First-principles data

Q: What does MS2 give for K2CsI2Br (Immm) (remark: doubtful: it includes the strain energy of another functional's geometry)?
A: The formation energy from the elements is -1.76 eV per atom.

Task: estimate the RPA@PBEsol result for FeIrSi₂ (P4/mmm) (remark: doubtful: it includes the strain energy of another functional's geometry).
Answer: formation energy from the elements -0.26 eV per atom

Q: What does DFT-r2SCAN give for La₅Ag (P4/mmm)?
A: The formation energy from the elements is -0.08 eV per atom.

Task: estimate the SCAN+rVV10 result for TiNiCuIn (F-43m).
Answer: formation energy from the elements -0.33 eV per atom